Computed values

At the DFT-PBEsol level, a Sn-on-P substitution (site 2 of 2) in CsSiP2O7F (P21) (1 in 8) shows a net spin moment of the cell of 0.998 μB and a largest spin moment on one atom of 0.241 μB. According to DFT-r2SCAN, a Si-on-Hg substitution in stannite-type Cu2HgGeS4 (1 in 4) (remark: doubtful: the moment doesn't fit the electron count, so bands are partly filled on this k-mesh) has a net spin moment of the cell of 0.667 μB and a largest spin moment on one atom of 0.064 μB. At the WC level, a Si-on-N substitution (site 2 of 6) in In2GaAl3N6 (Pm) (16.7% Si) (remark: doubtful) shows a net spin moment of the cell of 0.169 μB and a largest spin moment on one atom of 0.043 μB. According to DFT-PBEsol, a neutral O interstitial in YCuO3 (Pnma) (40-atom cell) (remark: doubtful: the moment doesn't fit the electron count, so bands are partly filled on this k-mesh) has a net spin moment of the cell of 0.540 μB and a largest spin moment on one atom of 0.196 μB. According to optB88-vdW, Sn substituting for P in PNF2 (Cmc21) (1 in 8) has a net spin moment of the cell of 1.003 μB and a largest spin moment on one atom of 0.443 μB. According to DFT-PBEsol, a Sb-on-S substitution in CsIrS2 (P63/mmc) (1 in 16) (remark: doubtful: the moment doesn't fit the electron count, so bands are partly filled on this k-mesh) has a net spin moment of the cell of 0.778 μB and a largest spin moment on one atom of 0.114 μB. According to DFT-PBEsol, a neutral O vacancy in Ba2OsInO6 (Fm-3m) (40-atom cell) (remark: not the ground state) has a net spin moment of the cell of 12 μB and a largest spin moment on one atom of 1.453 μB. According to DFT-r2SCAN, a neutral Cl vacancy (site 1 of 2) in potassium calcium trichloride (Cmcm) (30-atom cell) has a net spin moment of the cell of 1 μB and a largest spin moment on one atom of 0.060 μB. According to N12, a neutral Sc vacancy (site 2 of 2) in Sc3In3Ga2N8 (P2/m) (32-atom cell) has a net spin moment of the cell of 2.976 μB and a largest spin moment on one atom of 0.231 μB. At the DFT (LDA) level, a Sn-on-P substitution in Na3InP2O8 (C2/m) (1 in 8) shows a net spin moment of the cell of 1.001 μB and a largest spin moment on one atom of 0.499 μB. According to DFT-PBEsol, an Ag-on-Cd substitution (site 2 of 2) in Cd2AlBiO6 (R3) (1 in 8) has a net spin moment of the cell of 1.064 μB and a largest spin moment on one atom of 0.405 μB. At the r²SCAN+D3(BJ) level, a Li-on-Sn substitution in Cd3SnSe4 (I-42m) (1 in 4) (remark: doubtful) shows a net spin moment of the cell of 0.105 μB and a largest spin moment on one atom of 0.071 μB.